DFT results

Calculations on 20 nm Si:P ([P] = 6×10²⁰ cm⁻³) on Si:In ([In] = 5×10¹⁷ cm⁻³) after a 1250 °C/0.0035 s anneal with our DFT code (PBEsol) yield a drive-in of 8.67 nm, a sheet resistance of 210 Ω/sq, a slope at the junction of 0.911 nm/decade and an active dopant at the surface of 40.5 10¹⁹ cm⁻³.
Calculations on the junction formed by annealing 20 nm of Si containing 4×10²⁰ cm⁻³ P over a background doping of 1×10¹⁸ cm⁻³ B for 0.0015 s at 1155 °C with VASP (LDA) yield a drive-in of 2.49 nm, a sheet resistance of 257 Ω/sq, a slope at the junction of 0.432 nm/decade and an active dopant at the surface of 30.9 10¹⁹ cm⁻³.